First-principles data

Compound & Case & Method & Remark & Average length of the stretching bonds [angstrom] \\
\hline
α-cristobalite SiO2(101) surface with 4.9 single silanol groups per nm² & band of the O-H stretch of hydrogen-bonded OH bonded to Si (one mode per cell) at the reacting site after the step Hf-O-H* + TiCl4 → Hf-O-TiCl3* + HCl (earlier: HfCl4 binds at O-H and loses Cl as HCl, then H2O replaces the grafted group's Cl with OH, releasing HCl (three times)), computational cell 1.6 nm² in area & rev-vdW-DF2 & the product may have lower forms & 0.986 \\